compound  system  functional  WBI between Fe and the ligand's donor O  Fe-OH bond order (Wiberg)  smallest Wiberg bond order among the Fe–OH2 bonds  max. WBI(Fe–OH2)
aqueous [Fe(HCO3)(OH)(H2O)4]⁺  octahedral, sextet, ligand bound by 1 O, protonated at O; ligand, in any protonation state: carbonate  ωB97M-V/SMD//B3LYP-D4 with no outer waters  0.32  0.68  0.18  0.20